Calculated properties

Formula	Symmetry	Case	Theory	Remark	Result	measured
ordered CoGa0.5Al0.5	Fm-3m	(110)-oriented surface, 4.0 Å slab	r²SCAN+SOC	-	net moment 0.66 μB per atom	-
PtAg3	Pm-3m	aluminum replacing silver, 1 out of 24	r2SCAN meta-GGA	-	density of states within about 0.4 eV of the Fermi level 0.241 states/eV per atom	-
rorisite (CaFCl)	P4/nmm	neutral chlorine vacancy, +1.2% biaxial strain in the (001) plane, 24-atom supercell	DFT (PBEsol)	-	mean outward shift of the defect site's first shell of neighbours -0.021 Å; largest shift of a host atom 0.060 Å	-
Zr2AuZn	P4/mmm	-	HSE06 hybrid DFT	doubtful: it includes the strain energy of another functional's geometry	energy of formation -0.35 eV per atom	-
MnFe2CoNi2	P4/mmm	-	MEAM (force field)	-	lowest optical phonon at the zone centre (negative if imaginary) 81.13 cm⁻¹	-
KTaO3	R-3	(11-20)-oriented surface, 10.9 Å slab	DFT (PBEsol)	-	calculated band gap 4.43 eV	bulk KTaO3 (perovskite, Pm-3m): band gap = 3.5 eV (approximate)
Mo2IrNiGe2	P-4m2	-	r2SCAN meta-GGA	-	lattice constant a 3.706 Å; lattice constant c 6.310 Å; density 11.27 g/cm³; mean distance to the nearest neighbour 2.504 Å; shortest distance between two atoms 2.496 Å	-
YAlN2	Pna21	-	DFT (PBEsol)	without LO-TO splitting	top optical phonon 729 cm⁻¹	-
Ti4CoBi2	C2/c	neutral cobalt vacancy, 28-atom supercell, referenced to the pure elements	DFT (PBEsol)	doubtful: it relaxed to a cell whose proportions differ from the given one's by over 8%	defect formation energy 3.15 eV	-
Ag3CuIn3	P63/mmc	(10-11)-oriented surface, 7.6 Å slab	HSE06 hybrid DFT	-	work function 3.99 eV	-
Re2Al	I4/mmm	-	DFT-LDA	-	density of states within about 0.4 eV of the Fermi level 0.439 states/eV per atom	-
Ti6Ga2As	P-62m	-	r2SCAN meta-GGA	-	energy of formation -0.63 eV per atom	-
Ag6ZnGa5	C2/m	-	DFT (PBEsol)	-	lowest optical phonon at the zone centre (negative if imaginary) 56.82 cm⁻¹	-
Li3TaO4	C2/m	(010)-oriented surface, 4.6 Å slab	HSE06 hybrid DFT	-	surface energy 1.89 J/m²	-
Hf3PdNiAuAl3	P3	neutral gold-on-aluminum antisite, periodic cell with 27 atoms	DFT (PBEsol)	-	density of states within about 0.4 eV of the Fermi level 0.568 states/eV per atom	-
PdSnSe4	C2/m	freestanding sheet, number of layers: 2	rVV10	-	cleavage energy 0.52 J/m²	-